DFT results

Cd₄RbP₂Sb in R3̄m, constrained to the RbCd₄P₂As lattice
functional: mBEEF
calculated bandgap energy: 0.16 eV

Pb₆Ir₇Y₄ in Im3̄m
functional: DFT (r2SCAN)
ν_H: 0.277
polycrystalline longitudinal elastic wave velocity v_l: 4.112 km s⁻¹
polycrystalline transverse sound velocity: 2.285 km s⁻¹
elastic-constant Debye temperature T_D: 276.7 K

Tl₂TeCl₄I₂ in I4/m
functional: DFT (r2SCAN)
heat of formation: -0.84 eV/atom

Ga₄Zn₅Ag in R3̄m
functional: DFT-PBEsol
density of electronic states g(E) within roughly 0.2 eV on either side of the Fermi level: 0.281 states/eV per atom
arithmetic mean of the Voigt and Reuss shear moduli: 29.41 GPa
modulus of elasticity (Hill average): 78.34 GPa
elastic tensor component C11: 95.69 GPa
elastic tensor component C12: 59.53 GPa
elastic tensor component C13: 62.35 GPa

C₁₂H₁₀Cl₂HgN₂O₄ in P1̄, 1.5 GPa
functional: HSE06+D3(BJ)
remark: doubtful
electron band mass: 3.27 m0

Cd₂Mg₂Cs₄Sb₃As in Fmm2, 1 GPa
functional: hybrid DFT (HSE06)
calculated min. direct gap: 0.964 eV

B19 IrW, uniaxially strained by +2.4% along [001]
functional: PET-OMAD-S (machine-learned potential)
E(ε) − E(0): 11.64 meV per atom
σ (uniaxial, tension positive): 10.48 GPa

BaMoSe3 in P63/mmc
functional: DFT-PBEsol
spin polarization around the Fermi energy: 59.89 %
max. atomic spin moment m_s: 0.955 μB

Pd₃FeTi₄ in P4/mmm
functional: SevenNet-0 (machine-learned potential)
V/N: 15.0 Å3/atom

ZnPd₂Li in Fm3̄m
functional: hybrid DFT (HSE06)
V/N: 13.6 Å3/atom

titanium tritelluride in P4/mmm, (110) biaxial strain, ε = -1%
functional: DFT (r2SCAN)
density of electronic states g(E) within roughly 0.2 eV on either side of the Fermi level: 0.485 states/eV per atom
average Fermi velocity: 7.782 10⁵ m/s
spin polarization around the Fermi energy: 46.76 %
max. atomic spin moment m_s: 1.644 μB
E(ε) − E(0): 2.938 meV per atom
half-trace of the in-plane stress tensor (compression negative): -1.513 GPa

AuNi₂Pd₉ in P4/mmm, 3 GPa
functional: DFT-PBEsol
unit-cell edge length a: 3.826 Å
c: 11.42 Å
ρ: 12.64 g/cc
nearest-neighbor distance averaged over all atoms: 2.665 Å
shortest bond length from Pd to its first coordination sphere: 2.655 Å
maximum first-shell Pd–neighbour separation r_max: 2.782 Å

SnCs₂Cl₄I₂ in I4/mmm
functional: evGW0@r2SCAN
calculated min. direct gap: 3.885 eV
median energy of optical excitations: 10.78 eV

ordered Mo₁.₅W₁.₅Si in R32
functional: hybrid DFT (HSE06)
calculated bandgap energy: 0.00 eV

ordered Sn₀.₅Si₀.₅As in I4̄2d
functional: PET-MAD-S 1.6 (machine-learned potential)
heat of formation: 0.12 eV/atom

Cu₄Mg₄ScCa in P1̄
functional: DFT-PBEsol
density of electronic states g(E) within roughly 0.2 eV on either side of the Fermi level: 0.565 states/eV per atom